Calculated properties

Within r2SCAN, monoclinic Ba₈RhPdAg₂ (P2/m, No. 10) is found to have a mean Bader charge (Ba) of 0.87 e, a mean Bader charge (Rh) of -2.02 e, a mean Bader charge (Pd) of -1.79 e and a mean Bader charge (Ag) of -1.57 e.
La3Pt8Ga (R3m) was studied in r2SCAN, where its mean Bader charge (La) equals 1.62 e, its mean Bader charge (Pt) equals -0.65 e and its mean Bader charge (Ga) equals 0.34 e.
Within r2SCAN, rhombohedral Sc₂ZrRh₄Zn (R3̄m, No. 166) is found to have a mean Bader charge (Sc) of 1.58 e, a mean Bader charge (Zr) of 1.64 e, a mean Bader charge (Rh) of -1.25 e and a mean Bader charge (Zn) of 0.19 e.
triclinic MoP₄O₁₂ (P1̄, No. 2) was studied in r2SCAN+U, where its mean Bader charge (Mo) equals 2.59 e, its mean Bader charge (P) equals 3.89 e and its mean Bader charge (O) equals -1.51 e.
monoclinic Pr₂MgPdO₆ (P2₁/c, No. 14) was studied in r2SCAN, where its mean Bader charge (Pr) equals 2.22 e, its mean Bader charge (Mg) equals 1.75 e, its mean Bader charge (Pd) equals 1.46 e and its mean Bader charge (O) equals -1.28 e.
Within r2SCAN, orthorhombic Sr₃Ni₂Ga₉ (Immm, No. 71) is found to have a mean Bader charge (Sr) of 1.32 e, a mean Bader charge (Ni) of -0.49 e and a mean Bader charge (Ga) of -0.33 e.
Cs4BaNp3O12 (Im-3m) was studied in r2SCAN+U, where its mean Bader charge (Cs) equals 0.85 e, its mean Bader charge (Ba) equals 1.64 e, its mean Bader charge (Np) equals 2.82 e and its mean Bader charge (O) equals -1.12 e.
Within r2SCAN, tetragonal CoZnAs (P4/nmm, No. 129) is found to have a mean Bader charge (Co) of 0.03 e, a mean Bader charge (Zn) of 0.52 e and a mean Bader charge (As) of -0.54 e.
tetragonal Sr₂CaZn₃Sn₄ (P4̄m2, No. 115) was studied in r2SCAN, where its mean Bader charge (Sr) equals 1.41 e, its mean Bader charge (Ca) equals 1.30 e, its mean Bader charge (Zn) equals -0.17 e and its mean Bader charge (Sn) equals -0.90 e.
Within r2SCAN, tetragonal CeHg₂F₈ (I4̄2m, No. 121) is found to have a mean Bader charge (Ce) of 2.68 e, a mean Bader charge (Hg) of 1.40 e and a mean Bader charge (F) of -0.69 e.
Ra2AgCl6 (P21/c) was studied in r2SCAN+rVV10, where its mean Bader charge (Ag) equals 0.81 e, its mean Bader charge (Ra) equals 1.66 e and its mean Bader charge (Cl) equals -0.69 e.
rhombohedral KTl₂BiBr₆ (R3, No. 146) was studied in r2SCAN+rVV10, where its mean Bader charge (K) equals 0.84 e, its mean Bader charge (Tl) equals 0.71 e, its mean Bader charge (Bi) equals 1.55 e and its mean Bader charge (Br) equals -0.64 e.
Within r2SCAN, tetragonal MnPd₂Ag (I4/mmm, No. 139) is found to have a mean Bader charge (Mn) of 0.93 e, a mean Bader charge (Pd) of -0.44 e and a mean Bader charge (Ag) of -0.05 e.
tetragonal Pd₉Ag₂Sn (P4/mmm, No. 123) was studied in r2SCAN, where its mean Bader charge (Pd) equals -0.14 e, its mean Bader charge (Ag) equals 0.16 e and its mean Bader charge (Sn) equals 0.93 e.
orthorhombic Ti₄VCo₃ (Pmmm, No. 47) was studied in r2SCAN, where its mean Bader charge (Ti) equals 1.16 e, its mean Bader charge (V) equals -0.37 e and its mean Bader charge (Co) equals -1.43 e.
monoclinic Rb₂SnW₃O₁₂ (C2, No. 5) was studied in r2SCAN, where its mean Bader charge (Rb) equals 0.92 e, its mean Bader charge (Sn) equals 2.66 e, its mean Bader charge (W) equals 3.14 e and its mean Bader charge (O) equals -1.16 e.
Within r2SCAN, NaMnTiS4 (P2/m) is found to have a mean Bader charge (Na) of 0.87 e, a mean Bader charge (Mn) of 1.35 e, a mean Bader charge (Ti) of 1.87 e and a mean Bader charge (S) of -1.02 e.
LaPt2Cu (R-3m) was studied in r2SCAN, where its mean Bader charge (La) equals 1.68 e, its mean Bader charge (Pt) equals -0.93 e and its mean Bader charge (Cu) equals 0.17 e.
CaZnMn(AsO4)2(OH)·H2O (P1) was studied in r2SCAN+U, where its mean Bader charge (Ca) equals 1.68 e, its mean Bader charge (Zn) equals 1.42 e, its mean Bader charge (Mn) equals 1.90 e, its mean Bader charge (H) equals 0.67 e, its mean Bader charge (As) equals 2.83 e and its mean Bader charge (O) equals -1.27 e.
tetragonal Cs₂HgCl₂F₂ (I4/mmm, No. 139) was studied in r2SCAN+rVV10, where its mean Bader charge (Cs) equals 0.88 e, its mean Bader charge (Hg) equals 1.09 e, its mean Bader charge (Cl) equals -0.64 e and its mean Bader charge (F) equals -0.79 e.
Within r2SCAN+rVV10, monoclinic RhTiTe₄ (C2/m, No. 12) is found to have a mean Bader charge (Rh) of -0.15 e, a mean Bader charge (Ti) of 1.48 e and a mean Bader charge (Te) of -0.33 e.
monoclinic Sr₂RhHfO₆ (C2/m, No. 12) was studied in r2SCAN, where its mean Bader charge (Sr) equals 1.63 e, its mean Bader charge (Rh) equals 1.67 e, its mean Bader charge (Hf) equals 2.63 e and its mean Bader charge (O) equals -1.26 e.
Ca2Ir3CuGe4 (P-4m2) was studied in r2SCAN, where its mean Bader charge (Ca) equals 1.44 e, its mean Bader charge (Ir) equals -1.24 e, its mean Bader charge (Cu) equals 0.00 e and its mean Bader charge (Ge) equals 0.21 e.
hexagonal Mn₃Ru₃ZnP₄ (P6̄m2, No. 187) was studied in r2SCAN, where its mean Bader charge (Mn) equals 0.80 e, its mean Bader charge (Ru) equals -0.15 e, its mean Bader charge (Zn) equals 0.72 e and its mean Bader charge (P) equals -0.66 e.